DFT results

According to r²SCAN+rVV10, the (001) facet of GeO2 [C2/m, #12] (slab thickness = 15.1 Å) has an electron affinity χ of 5.4 eV. According to GGA-PBEsol, a (10-10) film of Na3Ba3As2Bi (about 7 Å thick (on the ordered crystal's own axes), with Sr for the outermost Ba) has an electron affinity χ of 2.6 eV. According to r²SCAN, the (010) facet of CsCNSe [Pnma, #62] (slab thickness = 15.9 Å) has an electron affinity χ of 1.1 eV. At the PBEsol+D3 level, a two-dimensional structure of BiInTe3 [P21/m, #11] (1 layer thick) shows an electron affinity χ of 4.7 eV. At the GGA-PBEsol level, the (11-20) facet of Mg2SeTe [R-3m, #166] (slab thickness = 10.0 Å) shows an electron affinity χ of 4.3 eV. At the DFT-LDA level, the (100) surface of MgZn2SSe2 [I-4m2] (4.0 Å film) shows an electron affinity χ of 3.8 eV. According to r²SCAN+rVV10, a two-dimensional structure of ZrSnSe4 [P21/m, #11] (2-layer-thick film) has an electron affinity χ of 5.3 eV. At the GGA-PBEsol level, the (010) facet of Ga4N3As [Cm, #8] (slab thickness = 8.4 Å) shows an electron affinity χ of 4.5 eV. At the mBEEF level, the (110) facet of Pb3SSeTe [P21/m, #11] (slab thickness = 7.7 Å) shows an electron affinity χ of 3.6 eV. At the HSE level, the (101) facet of CuSO4 [P-42c, #112] (slab thickness = 3.9 Å) shows an electron affinity χ of 5.7 eV. At the r²SCAN level, the (100) surface of Zn5S2SeTe2 [I-4m2] (6.1 Å film) shows an electron affinity χ of 3.6 eV. At the r²SCAN+D3(BJ) level, a two-dimensional structure of SbS2 [C2/m, #12] (1 layer thick) shows an electron affinity χ of 3.3 eV. At the HSE06+D3 level, a two-dimensional structure of InSiS3 [P-31m, #162] (1 layer thick) shows an electron affinity χ of 4.0 eV. According to GGA-PBEsol, the (110) facet of Rb4HfTe4 [I-42m, #121] (slab thickness = 15.7 Å) has an electron affinity χ of 2.0 eV. According to HSE, the (11-20) facet of CrCdO6I [P312, #149] (slab thickness = 10.2 Å) (remark: not the ground state) has an electron affinity χ of 4.6 eV. At the r²SCAN level, the (11-20) facet of Pb2CdSnSe4 [R3m, #160] (slab thickness = 6.3 Å) shows an electron affinity χ of 4.3 eV. At the HSE level, the (11-20) facet of HgSnS [P3m1, #156] (slab thickness = 5.9 Å) shows an electron affinity χ of 3.3 eV. According to mBEEF, a two-dimensional structure of Sn3Pt2S10 [C2/m, #12] (1 layer thick) has an electron affinity χ of 4.8 eV. According to r²SCAN+rVV10, a two-dimensional structure of Sn2NiF6 [P-3, #147] (1 layer thick) has an electron affinity χ of 4.0 eV. According to PBEsol+D3(BJ), the (11-20) facet of KIBr2 [R-3m, #166] (slab thickness = 7.9 Å) has an electron affinity χ of 3.9 eV. According to r²SCAN-L, Pb_{Sn} in a sheet of SnPt2Se6 (1/4 substitution) has an electron affinity χ of 4.6 eV. According to r²SCAN, the (10-10) facet of SrNiO3 [P63mc, #186] (slab thickness = 18.5 Å) has an electron affinity χ of 2.8 eV. At the r²SCAN level, the (010) facet of CdHgZn3Te5 [Cm, #8] (slab thickness = 8.8 Å) shows an electron affinity χ of 3.6 eV. At the HISS level, the (010) facet of Pb3CdSeTe3 [Cm, #8] (slab thickness = 4.4 Å) shows an electron affinity χ of 3.1 eV.